Q: What does BEEF-vdW give for silicon substituting for aluminum (SiAl) in Sc₉ZrAl₂ (No. 123) (1/4 substitution)?
A: The density of electronic states g(E) within roughly 0.4 eV on either side of the Fermi level is 1.353 states/eV per atom.

Q: What does rev-vdW-DF2 give for a neutral cobalt vacancy (VCo) in LaCoGeN (No. 129) (simulation box of 32 atoms)?
A: The density of electronic states g(E) within roughly 0.4 eV on either side of the Fermi level is 0.521 states/eV per atom.

Q: What does HSE06 hybrid DFT give for YNi₄Zn₈ (No. 12)?
A: The density of electronic states g(E) within roughly 0.4 eV on either side of the Fermi level is 0.388 states/eV per atom.

Task: estimate the DFT (PBEsol) result for cobalt substituting for nickel (CoNi) in Sc₅Ni₂Sn (No. 69) (1/8 substitution).
Answer: density of electronic states g(E) within roughly 0.4 eV on either side of the Fermi level 1.163 states/eV per atom

Task: estimate the HSE06 hybrid DFT result for Ca₂PtAu (No. 225).
Answer: density of electronic states g(E) within roughly 0.4 eV on either side of the Fermi level 0.390 states/eV per atom

Task: estimate the HSE12s result for cadmium substituting for tin (CdSn) in Y₆CoSn₂ (No. 157) (1/6 substitution).
Answer: density of electronic states g(E) within roughly 0.4 eV on either side of the Fermi level 0.875 states/eV per atom

Task: estimate the HISS result for aluminum substituting for germanium (AlGe) in copper germanium selenide (No. 157) (1/6 substitution) (remark: doubtful: the cell isn't fully relaxed).
Answer: density of electronic states g(E) within roughly 0.4 eV on either side of the Fermi level 0.145 states/eV per atom

Q: What does HSE06 hybrid DFT give for TaRu3 (R-3m)?
A: The density of electronic states g(E) within roughly 0.4 eV on either side of the Fermi level is 0.841 states/eV per atom.

Q: What does vdW-DF-cx give for a neutral Sn vacancy in Y2SnN (R-3m) (28-atom cell)?
A: The density of electronic states g(E) within roughly 0.4 eV on either side of the Fermi level is 0.402 states/eV per atom.

Task: estimate the HSE06 hybrid DFT result for Ge substituting for Sn (site 2 of 3) in Ca2AgZn3Sn4 (C222) (1 in 12).
Answer: density of electronic states g(E) within roughly 0.4 eV on either side of the Fermi level 0.210 states/eV per atom

Task: estimate the r²SCAN+D3(BJ) result for TaW₃S₃Se₅ (No. 156).
Answer: density of electronic states g(E) within roughly 0.4 eV on either side of the Fermi level 0.196 states/eV per atom

Task: estimate the r²SCAN+SOC result for hafnium substituting for calcium (HfCa) in dicalcium cuprate (No. 71) (1/10 substitution).
Answer: density of electronic states g(E) within roughly 0.4 eV on either side of the Fermi level 0.214 states/eV per atom

Q: What does rev-vdW-DF2 give for Pd₅CdP (No. 123)?
A: The density of electronic states g(E) within roughly 0.4 eV on either side of the Fermi level is 0.429 states/eV per atom.

Task: estimate the r²SCAN+rVV10 result for Sc₄Co₃Zn (No. 123).
Answer: density of electronic states g(E) within roughly 0.4 eV on either side of the Fermi level 0.509 states/eV per atom, spin polarisation in the vicinity of the Fermi level 15.88 % and highest spin magnetic moment among all atomic sites 1.192 Bohr magnetons

Task: estimate the HSE06 hybrid DFT result for In₂Al (No. 15) (remark: doubtful).
Answer: density of electronic states g(E) within roughly 0.4 eV on either side of the Fermi level 0.366 states/eV per atom

Task: estimate the DFT-LDA result for Pd substituting for Ni (next to 8 Al, 4 Ir, 1 Ni and 1 Pt) in IrPtNi2Al4 (Cm) (1 in 8).
Answer: density of electronic states g(E) within roughly 0.4 eV on either side of the Fermi level 0.427 states/eV per atom

Task: estimate the DFT (PBEsol) result for BaIr (No. 194) (remark: doubtful).
Answer: density of electronic states g(E) within roughly 0.4 eV on either side of the Fermi level 0.582 states/eV per atom

Q: What does r²SCAN+SOC give for copper substituting for palladium (CuPd) (5-fold site) in LaPd₂SbP (No. 67) (1/12 substitution)?
A: The density of electronic states g(E) within roughly 0.4 eV on either side of the Fermi level is 0.385 states/eV per atom.

Q: What does r²SCAN+SOC give for Nb6O (C2/m)?
A: The density of electronic states g(E) within roughly 0.4 eV on either side of the Fermi level is 0.656 states/eV per atom.

Q: What does DFT (PBEsol) give for carbon substituting for nitrogen (CN) (site 8 of 8) in ordered TaW₂.₅Mo₀.₅N₄ (No. 1) (1/16 substitution)?
A: The density of electronic states g(E) within roughly 0.4 eV on either side of the Fermi level is 0.425 states/eV per atom.

Q: What does r2SCAN meta-GGA give for Co2Cu5Al (Pmm2)?
A: The density of electronic states g(E) within roughly 0.4 eV on either side of the Fermi level is 0.425 states/eV per atom, the spin polarisation in the vicinity of the Fermi level is -28.14 % and the highest spin magnetic moment among all atomic sites is 1.776 Bohr magnetons.

Task: estimate the r²SCAN+SOC result for Pd₁₂AuIn₃ (No. 123).
Answer: density of electronic states g(E) within roughly 0.4 eV on either side of the Fermi level 0.749 states/eV per atom

Q: What does HISS give for a neutral sulfur vacancy (VS) (next to 3 Pt) in IrPt₂S₆ (No. 12) (simulation box of 27 atoms)?
A: The density of electronic states g(E) within roughly 0.4 eV on either side of the Fermi level is 0.219 states/eV per atom.

Task: estimate the BEEF-vdW result for ZrTi₂WC₄ (No. 12).
Answer: density of electronic states g(E) within roughly 0.4 eV on either side of the Fermi level 0.323 states/eV per atom

Task: estimate the vdW-DF-cx result for a neutral Pt vacancy in TiPtAu (I4mm) (27-atom cell) (remark: doubtful: the average over energy may be far from the value at the Fermi level itself, and can even change the other way).
Answer: density of electronic states g(E) within roughly 0.4 eV on either side of the Fermi level 0.500 states/eV per atom

Task: estimate the DFT-LDA result for ordered Mg₇In₀.₅Ga₀.₅ (No. 123) (remark: doubtful).
Answer: density of electronic states g(E) within roughly 0.4 eV on either side of the Fermi level 0.357 states/eV per atom

Q: What does HSE06 hybrid DFT give for ScNi₆Ge₄ (No. 187)?
A: The density of electronic states g(E) within roughly 0.4 eV on either side of the Fermi level is 0.367 states/eV per atom.

Task: estimate the HSE06 hybrid DFT result for Hf3NbC4 (Cmmm).
Answer: density of electronic states g(E) within roughly 0.4 eV on either side of the Fermi level 0.175 states/eV per atom

Task: estimate the HSE06 hybrid DFT result for ordered Sc₅Sb₁.₅As₁.₅ (No. 189).
Answer: density of electronic states g(E) within roughly 0.4 eV on either side of the Fermi level 0.593 states/eV per atom

Q: What does r²SCAN+D3(BJ)+SOC give for a neutral tantalum interstitial (Taᵢ) in ordered YTa₀.₅Nb₀.₅Si (No. 115) (simulation box of 24 atoms)?
A: The density of electronic states g(E) within roughly 0.4 eV on either side of the Fermi level is 0.600 states/eV per atom.

Task: estimate the r²SCAN+D4 result for P substituting for Bi in BaZn2Bi2 (I4/mmm) (10% P).
Answer: density of electronic states g(E) within roughly 0.4 eV on either side of the Fermi level 0.242 states/eV per atom

Task: estimate the DFT (PBEsol) result for Mn₂Fe₄PdNi₅ (No. 10).
Answer: density of electronic states g(E) within roughly 0.4 eV on either side of the Fermi level 1.117 states/eV per atom, spin polarisation in the vicinity of the Fermi level 8.99 % and highest spin magnetic moment among all atomic sites 2.629 Bohr magnetons